{"formula": "Sr3LaAs2Te", "sg": "C2", "case": "(100) surface", "xc": "PET-MAD, on structures that it relaxed and DFT didn't", "remark": "on (100), with the saddle 0.27 eV below the gas", "MLIP activation barrier Ea for NH₃ dissociation from the gas phase at MLIP-optimized geometries [eV]": 0.00}